Simulation summary

adsorbate layer of CH3C on NbSi2(10-12) with Si termination, supercell area of 1.53 nm² / rev-vdW-DF2 (remark: not checked against measurements; the surface itself rearranges; lies above a mixture of thinner and denser layers in rev-vdW-DF2) / mean energy of formation per adsorbate from CH4(g) and H2(g) at 5.2 per nm²: 1.75 eV / mean energy of formation per adsorbate from CH4(g) and H2(g) at 9.1 per nm²: 2.16 eV
α-Si3N4, vanadium incorporated on the Si sublattice, Wyckoff position 6c, coordinated by 4 N at an average distance of 1.74 Å / DD-RSH-CAM (remark: this method missed its lab check on levels) / zero-phonon line for electron capture in charge state 0: 4.37 eV / relaxation energy E_rel (electron capture, initial charge 0): 0.83 eV / average vibrational quantum for electron capture by a centre of charge 0: 114 meV / S (Huang–Rhys, lower bound) for e⁻ capture at q = 0: 7.3 / classical activation energy for non-radiative electron capture by a centre of charge 0: 3.74 eV / vertical emission energy for radiative electron capture by the 0 state: 3.53 eV
I-elimination step SiI2N(C(CH3)(NCH3))(CH3)(ad) → SiIN(C(CH3)(NCH3))(CH3)(ad) + I(ad) on the Ru/Si termination of CsCl-structure RuSi(110) / optB88-vdW//rev-vdW-DF2 (remark: not checked against measurements) / ΔE of reaction with adsorbates at infinite separation: -0.32 eV
amorphous InGaZnO4 of low density (5.53 g/cm³), Ga atom (bonded to 4 O; to 5 O without the defect; 2.31 Å from the defect) at an O vacancy (charge 0; the missing O was bonded to 2 Ga and 3 Zn; nearest metals Zn at 1.7 Å, Ga at 1.7 Å, Ga at 2.3 Å, Zn at 2.4 Å and Zn at 2.5 Å) / HSE06 on r2SCAN geometries (remark: such values missed their lab check; a learned potential made the glass) / quadrupole interaction constant C_Q of the ⁷¹Ga nucleus: -20.3 MHz
Si(100)-2×1 fully covered by Cl-Si-Si-Cl dimers, one impact of a neutral 25 eV Ar atom, incident along the normal, aimed at a point 0.1 Å from the middle of the widest gap between the top atoms, on a line that passes 1.90 Å from Si 1.2 Å below the top and 0.15 Å from Si 2.5 Å below the top, slab at 0 K, depths below the host's highest atom, negative above it / r2SCAN molecular dynamics (remark: one trajectory, not a mean) / kinetic energy (KE) of the substrate atoms at a simulation time of 1.2 fs: 0.00 eV / kinetic energy (KE) of the substrate atoms at a simulation time of 7.1 fs: 0.00 eV / kinetic energy (KE) of the substrate atoms at a simulation time of 13 fs: 0.00 eV / kinetic energy (KE) of the substrate atoms at a simulation time of 19 fs: 0.02 eV / kinetic energy (KE) of the substrate atoms at a simulation time of 25.1 fs: 0.10 eV / kinetic energy (KE) of the substrate atoms at a simulation time of 31.2 fs: 0.25 eV
adatom on Ru(0001), reaction Ru* + 2 CO(g) → Ru(CO)2(g) at the added Ru atom (originally bonded to 3 Ru), 1.57 nm² supercell / RPBE//r2SCAN+rVV10 (remark: not checked against measurements; its electronic state is in doubt) / energy change of the overall reaction per etched atom: 0.19 eV
an adatom of Cu on free-standing monolayer 2H-MoTe2 / HSE06 (remark: the same atoms are lower as another defect; such values missed their lab check) / (+1/0) thermodynamic transition level above the valence band edge: 0.90 eV / (+1/0) thermodynamic transition level below the conduction band edge: 0.67 eV / vacuum-referenced (+1/0) charge transition level: -4.31 eV / (0/-1) thermodynamic transition level above the valence band edge: 1.43 eV / (0/-1) thermodynamic transition level below the conduction band edge: 0.14 eV / vacuum-referenced (0/-1) charge transition level: -3.79 eV
zinc blende Zn0.67Mg0.33O with uncompensated vacancies on 2.08% of the O sites, zero pressure, one Zn32Mg16O47 SQS / LDA (remark: the same calculation in HSE06 missed its lab check) / theoretical bandgap (counting any defect levels): 1.77 eV
Si adsorbed on Mo(111), Si coverage 1.9 atoms/nm², lowest-energy site / BEEF-vdW on rescaled rev-vdW-DF2 geometries (remark: the same calculation in rev-vdW-DF2 missed its lab check on pure metals) / adsorption energy (Si taken from solid Si, negative if exothermic): -1.57 eV
amorphous SiO2 with 4.1 OH per nm², band of the Si-O stretch of OH bonded to Hf and Si (one mode per cell) at the reacting site before the step O-H* + O-HfCl3* → (O)2HfCl2* + HCl (earlier: HfCl4 binds at O-H and loses Cl as HCl), 1.5 nm² cell / rev-vdW-DF2 (remark: such values missed their lab check in r2SCAN+rVV10; one small patch, and a learned potential made the glass) / harmonic vibrational frequency: 821 1/cm
gas-phase dissociative electron attachment e⁻ + GeMe2(OMe)2 → GeMe(OMe)2⁻ + CH3 / r2SCAN-D4//ωB97X-D3(BJ) (remark: not checked against measurements) / thermodynamic threshold energy at 0 K: 1.25 eV
FSG (SiOF) with 7 at.% F (modeled as Si36F8O68), reaction Si-O + HCl → Si-Cl + H-O of one molecule with one Si-O bond, one typical bond, r = 1.62 Å, θ(Si–O–Si) = 142°, nearest neighbors of attacked Si: 4 O, of leaving O: 2 Si / PBE0-D3(BJ) on r2SCAN+rVV10 geometries (remark: not checked against measurements; the glass is a bond-switching model) / energy of the pre-reaction complex relative to the gas-phase molecule and the bare glass: -0.44 eV
ZrBr3 + Cl⁺ + 2e⁻ channel in the electron ionization of gas-phase ZrClBr3 / PBE0-D3(BJ)//ωB97X-D3(BJ) (remark: not checked against measurements) / thermodynamic threshold energy at 0 K: 17.82 eV
gas-phase electron-impact dissociative ionization e + C2F5CH=CH2 → F⁺ + CF3CFCHCH2 + 2e, parent molecule: 3,3,4,4,4-pentafluoro-1-butene / r2SCAN-D4//ωB97X-D3(BJ) / thermodynamic threshold energy at 0 K: 21.69 eV
bare Cu(111), HfCl4 adsorbed on a full inhibitor layer of pivalic acid (bound by tBuCOOH → C5H9O2* + ½ H2; 3.4 per nm²), less one molecule per cell,, 1.48 nm² cell, gas at 10 Pa / transition-state theory on r2SCAN+rVV10 (remark: not checked against measurements; the inhibitors move aside, over an unknown barrier; with estimated vibrations) / common logarithm of the fraction of sites occupied by the intact molecule at equilibrium at 250 °C, disregarding reactions: 0.0
free pair of neutral oxygen and cobalt atoms, vs. E_cm, classical scattering on the repulsive part of V(r), lowest state found / scalar-relativistic MP2 (remark: not checked against measurements) / momentum-transport cross section for collisions at 100 eV: 1.96 Å² / momentum-transport cross section for collisions at 300 eV: 1.15 Å² / momentum-transport cross section for collisions at 1000 eV: 0.588 Å² / momentum-transport cross section for collisions at 3000 eV: 0.258 Å²